Q: What does transition-state theory on rev-vdW-DF2//r2SCAN+rVV10 give for the reaction SnCl4(g) → SnCl3* + Cl* (dissociative adsorption) at the two atoms of one dimer (bare Ge and bare Ge) on otherwise Cl-covered Ge(001)-2×1 (2.56 nm² cell) (remark: r2SCAN+rVV10 missed its lab check on barriers)?
A: The log10 of the reaction rate per free site in s⁻¹ from the gas at 1 Torr and 300 °C is 4.1, the log10 of the reaction rate per free site in s⁻¹ from the gas at 1 Torr and 400 °C is 3.7, the log10 of the reaction rate per free site in s⁻¹ from the gas at 1 Torr and 500 °C is 3.4, the lg(k/s⁻¹), adsorbed state → TS, at 300 °C is 10.5, the lg(k/s⁻¹), adsorbed state → TS, at 400 °C is 10.7 and the lg(k/s⁻¹), adsorbed state → TS, at 500 °C is 10.9.

Task: estimate the HISS result for a Ge DB (Ge_2Si back-bonded) near SiO$_2$/relaxed Si$_{0.25}$Ge$_{0.75}$(001) (0.5 Å into the Si0.25Ge0.75 from interface 2, total charge 0, reaction: Ge• + HCl → Ge-Cl + H) (remark: one path at one site in one model; the released atom ends up bonded, not free; an end point may not be fully relaxed; the path dips below its start; the reactants have a lower arrangement; not checked against measurements).
Answer: E$_{IS}$ − E(DB⁰) − E(HCl, gas) 0.77 eV

Q: What does DD-r2SCAN give for a defect pair of Ca incorporated on the Ga sublattice and S incorporated on the N sublattice in wurtzite GaN [P6$_3$mc] (most stable configuration of each charge state) (remark: not checked against measurements)?
A: The lowest diagonal component of the elastic dipole tensor in its principal axes, for charge state +1 and a Fermi level at the valence band edge (positive if it swells the crystal) is 21.7 eV, the intermediate principal value of the force dipole tensor (elastic dipole, positive for dilation of the crystal) in the +1 charge state, E$_F$ at the valence band top is 33.0 eV and the highest principal component of the elastic dipole tensor, P$_{max}$ (charge state +1, Fermi level at the valence band maximum, positive for expansion of the host) is 33.8 eV.

Task: estimate the r2SCAN+rVV10 result for Mn_5/O-TiN(111) (full O layer on the next N sites) (lowest-energy structure found, unreacted with the surface) (remark: this method missed its lab check; an idealized termination).
Answer: energy gain per atom on clustering of isolated adatoms (positive if clustering is favourable) -0.06 eV, energy to remove one atom from the cluster as an isolated adatom -0.25 eV, per-atom atomisation energy of the adsorbed cluster into gas-phase atoms, leaving the clean slab 2.66 eV and dissociation energy into adsorbed 3-atom and 2-atom clusters -0.21 eV

Task: estimate the TASK on r2SCAN geometries result for BP (space group F-43m) doped with O to 2.7×10²¹ cm⁻³ (6.25% substitution of P) (neutral dopants in a periodic supercell, lattice constants fixed at the undoped r2SCAN values, 3m site symmetry, without SOC) (remark: not checked against measurements).
Answer: spin magnetic moment per dopant atom 1 μ_B, local magnetic moment of O 0.03 μ_B and magnetic moment on the atoms neighboring O 0.36 μ_B

Task: estimate the RPBE//rev-vdW-DF2 result for CH$_2$N(CH$_2$)CH$_2$* on Al/Cu-terminated η2-CuAl(001), Miller indices in the b < c < a setting (remark: the same calculation in rev-vdW-DF2 missed its lab check).
Answer: E$_{form}$ (ref. CH$_4$(g), NH$_3$(g), H$_2$(g)) 4.03 eV

Q: What does r²SCAN give for an Ar interstitial defect in Al$_2$Pt [Fm-3m] (most stable configuration, Ar on the site of a displaced Pt atom, 8 Al and 1 Pt neighboring Ar, host Pt left off lattice positions)?
A: The closest Ar-Al contact is 2.90 angstrom, the closest Ar-Pt contact is 3.39 angstrom and the distance from Ar to the nearest ideal Pt lattice site (vacant) is 0.59 angstrom.

Q: What does ωB97M-V/C-PCM//B3LYP-D4 give for B-O bond breaking by aqueous H$_3$PO$_4$ etchant in a B(OH)$_2$-OSi(OH)$_3$ cluster model of BSG (borosilicate glass) (1 explicit waters beyond the reactants, c(etchant) = 1 mol/L, associative) (remark: this method missed its lab check)?
A: The relative Gibbs energy of the pre-reactive complex (25 °C, separated reactants as zero) is 2.5 kJ/mol, the ΔG‡(TS1) vs. separated reactants (B–O formation, 25 °C) is 35.7 kJ/mol, the ΔG$_{IM}$ relative to the sum of the isolated reactants (adduct intermediate, T = 25 °C) is 40.1 kJ/mol, the ΔG(TS2, B–O cleavage + H transfer) vs. separated reactants at 25 °C is 53.8 kJ/mol and the relative Gibbs energy of the post-reaction complex (25 °C, separated reactants as zero) is 20.9 kJ/mol.

Q: What does r2SCAN+rVV10 give for the reaction Sn-O + H2 → Sn-H + H-O of one molecule with one Sn-O bond in ZnSnO$_3$ with an amorphous structure (one site picked for a low TS, d(Sn–O) = 1.96 Å, CN(attacked Sn) = 5 O, CN(leaving O) = 2 Zn + 1 Sn, angles to the bond at O = 104°, 124°) (remark: barely checked against measurements; a learned potential made the glass; probably about 0.2 eV too low, to judge by coupled cluster on molecules; the search is unsure in glasses with a metal; reducing the cations instead may be far more favourable; the attacked bond doesn't fully break; the energy may include a settling of the glass; a higher saddle may lie on the way)?
A: The transition-state energy relative to the gas-phase molecule and pristine glass is 1.11 eV.

Task: estimate the HSE06 ΔSCF on r2SCAN+rVV10 geometries result for a C atom (bonded to 3 H and N; C-N 1.45 Å; one of 3 alike) of intact adsorbed Hf(NEtMe)4 on dried non-crystalline SiO$_2$ with strained, surface-exposed Si and free OH at an areal density of 1.4 nm⁻² (θ = 0.69 nm⁻²) (remark: not checked against measurements; one small patch, and a learned potential made the glass; the surface is metastable, as it has a lower form; at best metastable, as a reacted form is lower).
Answer: core-level shift of C 1s, referenced to C bonded to 3 H and N in isolated Hf(NEtMe)4, mean of 4 such atoms 0.31 eV

Q: What does r²SCAN give for interstitially incorporated Fe in amorphous Al$_2$O$_3$ (charge state +2, averaged over cells) (remark: a learned potential made the glass)?
A: The Bader charge of Fe at the transition state of migration is 1.32 e, the total spin moment at the transition state (TS) of the hop is 4 μ_B, the shortest interatomic distance to Fe at the migration transition state is 1.94 angstrom and the distortion energy of the amorphous matrix at the saddle point for migration is 3.72 eV.

Q: What does RPBE + harmonic transition-state theory on rescaled rev-vdW-DF2 geometries and vibrations give for S in-diffusion at the N-terminated ε-TaN(10-11) surface (S at 1.2 atoms/nm², initial state the most stable surface site, final state the most stable site 2.15–4.3 Å beneath the surface) (remark: not checked against measurements; rough, as the saddle is mainly a motion of other atoms; the saddle leads to a state with a displaced host atom)?
A: The log₁₀(k/s⁻¹) at 200 °C is -89.5, the log₁₀(k/s⁻¹) at 300 °C is -71.8 and the log₁₀(k/s⁻¹) at 400 °C is -59.4.

Q: What does DD-r2SCAN give for a defect pair of B incorporated on the Si sublattice and P incorporated on the Si sublattice in HfO$_4$Si [I4$_1$/amd] (most stable configuration of each charge state) (remark: not checked against measurements)?
A: The V$_{rel}$ (q = 0) is -8.6 Å³, the biaxial strain coefficient of the formation energy, (001) plane, tensile strain positive, charge state q = 0 is 91 meV/%, the rate of change of the formation energy with uniaxial-stress tensile strain along [100], q = 0, lowest value over orientations is 41 meV/% and the strain sensitivity of the defect formation energy under [100] uniaxial tensile stress, signed maximum over orientations (q = 0) is 45 meV/%.

Q: What does rev-vdW-DF2 give for the reaction Rh(CH2CHCHCH2)(Cp)* → Rh(CH2CHCHCH)(Cp)* + H* on Rh(100) (remark: this method puts whole depositions too far uphill; an adsorbate's ring lies on the surface, and has nearly left its metal)?
A: The reaction energy at infinite separation of the adsorbed species is -0.36 eV.

Task: estimate the HSE result for an As vacancy near the interface of HfO2 on GaAs(110) (3.1 Å into the GaAs from interface 1, the upper (110) face of GaAs against HfO2, at a site bonded to 4 Ga) (remark: one site in one model; a metastable level; the defect moves or rebonds away from this site; this method missed its lab check; includes rebonding).
Answer: position of the vertical 0 → -1 level above the top of the valence band of GaAs 1.24 eV, reorganisation energy released in charge state -1 after vertical charge transition from 0 0.86 eV and total mass-weighted displacement, 0/-1 9.2 amu^½ Å

Q: What does rev-vdW-DF2 give for an ordered monolayer of the thiol C18H38S (R-SH → RS* + ½ H2, R = octadecyl) on clean ruthenium (0001) surface (4.54 molecules/nm², 2 per cell)?
A: The no. of gauche bonds in tails is 0 per cell, the number of adsorbate–surface bonds averaged over the molecules is 3 per molecule and the average length of the bonds between the molecule's sulfur and surface ruthenium is 2.45 angstrom.

Q: What does HSE06//r2SCAN+rVV10 give for AlN (10-10) surface, bare before adsorption, with 2.2 × 10¹⁴ Cl atoms/cm² adsorbed (0.93 nm² slab cell)?
A: The VBM of the upper half of the slab vs. vacuum is -7.49 eV and the CBM of the slab's upper half vs. vacuum is -5.30 eV.

Task: estimate the HSE result for Nb incorporated on the Si sublattice in beta-N$_4$Si$_3$ (charge 0, spin 1/2, about Cs symmetry, nucleus: N with 2 Si at 1.71 Å and 1 Nb at 2.02 Å, 2.02 Å from the atom with the most spin).
Answer: isotropic hyperfine parameter A$_{iso}$ of ¹⁴N -1.45 MHz, ¹⁴N dipolar HFCC A$_{dip}$ (A∥ = A$_{iso}$ + 2A_dip) 2.58 MHz, C$_Q$(¹⁴N) -1.65 MHz, asymmetry parameter η 0.87, atomic spin population (Voronoi partitioning) 0.057 electrons and p-orbital spin population in the atom's PAW sphere 0.024 electrons

Task: estimate the HSE06 (partly with r2SCAN force constants) + T-matrix and Boltzmann transport result for interstitial F in 4H-SiC [P63mc] (4H polytype, charge +1, no free-carrier scattering, 1e20 defects/cm³, averaged over directions) (remark: the same calculation in r2SCAN missed its lab check on dopants that give free carriers; the defect's scattering is probably a little low; rough, as an atom is too loosely held to be harmonic).
Answer: relative decrease in lattice thermal conductivity κ$_L$ at 300 K 43 % and Δ(1/κ) at 300 K 1.6 m K/kW

Task: estimate the PBEsol on r2SCAN geometries result for substitutional Li on the Ta site in amorphous Ru$_{37}$Ta$_{37}$N$_{26}$ (mean of the per-site values) (remark: not checked against measurements; a learned potential made the glass; only 2 sites gave a value).
Answer: ΔE$_{sub}$, reference: bulk Li, bulk Ta 1.40 eV

Q: What does r2SCAN+rVV10 give for the reaction Al-O + H2 → Al-H + H-O of one molecule with one Al-O bond in LaAlO$_3$ with an amorphous structure (attack at Al with 4 O nearest neighbors, breaking a typical 1.78 Å bond to O, which has 2 Al and 1 La neighbors and bond angles of 114° and 122° with that bond) (remark: this method missed its lab check on reaction energies; a learned potential made the glass; other bonds change too; the search is unsure in glasses with a metal)?
A: The free energy change of the reaction at 25 °C with every gaseous species at 1 bar is 2.17 eV, the free energy change of the reaction at 400 °C with every gaseous species at 1 bar is 2.66 eV and the free energy change of the reaction at 900 °C with every gaseous species at 1 bar is 3.32 eV.

Task: estimate the RPBE//rev-vdW-DF2 result for the reaction Si3H8* → SiH3SiHSiH3* + H* on Ni-terminated δ-Ni2Si(100) (axes b < a < c) precovered with 2.9 CH2CHCH2 per nm² (1.05 nm² cell) (remark: the layer rearranges into a higher form than its reference, and a lower one may exist).
Answer: E$_{TS}$ − E(gas-phase reactant) -0.03 eV and TS energy shift, covered minus clean surface, gas-referenced 1.90 eV

Task: estimate the r²SCAN result for an O atom (bonded to 3 In; 3.89 Å from the defect) at interstitial H (charge -1; as a hydroxyl; nearest metals In at 2.5 Å, In at 2.7 Å, In at 2.8 Å, Ga at 2.8 Å and Ga at 2.9 Å) in non-crystalline In–Ga–Zn oxide with [In]:[Ga]:[Zn] = 10:1:1 (remark: such values missed their lab check; a learned potential made the glass; it may ionize in a larger cell; metals trap two of the electrons, and in HSE06 such forms are almost never as stable as charge +1).
Answer: ¹⁷O quadrupole coupling constant (C_Q) 4.04 MHz and electric field gradient asymmetry parameter 0.47

Q: What does HSE06 on r2SCAN geometries give for an O atom (bonded to 3 In and 1 Ga; 2.56 Å from the defect) at an O vacancy (charge 0; the missing O was bonded to 4 In; nearest metals In at 1.8 Å, In at 1.9 Å, In at 2.4 Å, In at 2.5 Å and Ga at 3.5 Å) in a-InGaO (In:Ga = 2:1) (remark: such values missed their lab check; a learned potential made the glass)?
A: The ¹⁷O quadrupole coupling constant (C_Q) is 2.58 MHz.